Compound	Space group	Case	Theory	Remark	Result
tetragonal Cs2SeF4Cl2	I4/m	-	GGA-PBEsol	-	elastic constant C13 -0.93 GPa; elastic constant C33 7.99 GPa; elastic constant C44 2.77 GPa; Poisson's ratio (Hill average) 0.048; longitudinal speed of sound in a polycrystal 1.595 km/s; transverse speed of sound in a polycrystal 1.099 km/s
trigonal Co7Ge3Si	P3m1	-	PET-OMat-S (machine-learned potential)	-	elastic constant C44 54.22 GPa; Poisson's ratio (Hill average) 0.344
rhombohedral Pb4SnS2Se3	R-3m	-	SevenNet-0 (machine-learned potential)	-	volume 28.4 Å³ per atom
tetragonal SrCaNb2O6	I-42m	(100) face, 8.4 Å film	PBEsol+DMFT	-	largest lasting moment of a d shell in the paramagnet 0.438 μB; largest instantaneous moment of a d shell 1.508 μB; mass enhancement of the quasiparticles 1.558
monoclinic Ga3Al3P5As	P2	neutral Ga_Al defect (next to 4 P), 24-atom cell	HSE	-	calculated widest gap near the Fermi level 2.172 eV; calculated gap between filled and empty levels 2.172 eV
monoclinic Ta2Mo2Se7Te	Pm	-	DFT-LDA	-	density of states within about 0.4 eV of the Fermi level 0.581 states/eV per atom
Au3Cu2Ge	P4/mmm	-	r²SCAN	-	calculated band gap 0.00 eV
hexagonal ScNbN2	P6_3/mmc	(11-20) face, 7.6 Å film	HSE	doubtful: the k-points may have missed a band edge, or a crossing of bands	calculated band gap 0.23 eV
rhombohedral Hf2NbMoC4	R3m	-	GGA-PBEsol	-	formation energy -0.65 eV per atom
paramontroseite VO2	Pnma	Cl substituting for O (site 1 of 2), 1 in 16	r2SCAN+rVV10	-	substitution energy 2.48 eV
BaPtGa3	I4mm	(100) surface, 6.7 Å film	PET-MAD-S 1.6 (machine-learned potential)	-	surface energy 0.84 J/m²
barite (barium sulphate)	-	(001) face, 7.1 Å film	r²SCAN	-	surface energy 0.40 J/m²
cubic VIr3	Pm-3m	-	PBEsol+SOC	-	density of states within about 0.4 eV of the Fermi level 0.712 states/eV per atom
trigonal Ag5Al	P-3m1	(11-20) face, 8.7 Å film	SCAN+rVV10	doubtful	density of states within about 0.2 eV of the Fermi level 0.368 states/eV per atom
Ba2In2Bi2P	C2/m	(010) surface, 4.3 Å film	r²SCAN	-	surface energy 0.51 J/m²
tetragonal Y5SnS4	I4/m	-	MACE-MPA-0 (machine-learned potential)	-	bulk modulus 77 GPa
trigonal Cd4Zn2S5Te	P3m1	neutral Cd_Zn defect (next to 4 S), 36-atom cell, from the pure elements	PET-OMat-S (machine-learned potential)	-	formation energy 0.02 eV
tetragonal Np2Se5	P4_2/nmc	(001) face, 10.3 Å film	r²SCAN	doubtful: the k-mesh, or the interpolation on it, may be too coarse	net magnetic moment 0.98 μB per atom
C15 ZrCr2	-	Y_Zr defect, 1 in 8	GGA-PBEsol	-	substitution energy 1.51 eV
tetragonal LaSc2Al2	P4/mbm	(100) face, 12.8 Å film	r2SCAN+D3(BJ)-ATM+SOC	-	work function 3.97 eV
tetragonal SrRuGe3	I4mm	(100) face, 8.9 Å film	vdW-DF-cx	-	density of states within about 0.2 eV of the Fermi level 0.653 states/eV per atom
tetragonal Cd4FeOSe4	I-4	(100) face, 9.1 Å film	HSE	doubtful	calculated band gap 1.18 eV
tetragonal Ba4Zr3O10	I4/mmm	Cs_Ba defect (9-fold site), 1 in 8	r²SCAN	-	net spin moment of the cell 1 μB; largest spin moment on one atom 0.363 μB
tetragonal Ti4AuIn3	P4/mmm	Zn_In defect (site 2 of 2), 1 in 12	HSE	doubtful: it includes the strain energy of another functional's geometry	substitution energy 0.19 eV
tetragonal Zr2TiGa2	P4/mbm	(100) face, 7.0 Å film	HSE	-	work function 3.77 eV
orthorhombic Cs2Cu2SSe	Amm2	neutral Cu_S defect, 36-atom cell	HSE	-	calculated widest gap near the Fermi level 1.350 eV; calculated gap between filled and empty levels 0.995 eV; net spin moment of the cell 1 μB; largest spin moment on one atom 0.104 μB
monoclinic Sb2STe2	P2/m	-	TPSS	doubtful: it includes the strain energy of another functional's geometry	formation energy -0.12 eV per atom
trigonal MoVSe2Te2	P3m1	Sc_V defect, 1 in 4	rVV10	-	substitution energy -0.97 eV
monoclinic OsClBr3	Cc	Nb_Os defect, 1 in 6	HSE	doubtful: it includes the strain energy of another functional's geometry	substitution energy -4.26 eV
monoclinic MgCd4ZnS6	Pm	neutral V_Cd defect (site 2 of 4), 24-atom cell	r²SCAN	-	net spin moment of the cell 2 μB; largest spin moment on one atom 0.377 μB
trigonal Pt7Ag2	P-31m	(0001) face, 13.8 Å film	r2SCAN+SOC	-	calculated band gap 0.00 eV
monoclinic Cs2Cd2SPo2	C2/m	neutral Cd_Po defect, 28-atom cell, from the pure elements	optB88-vdW	doubtful: it includes the strain energy of another functional's geometry	formation energy 2.09 eV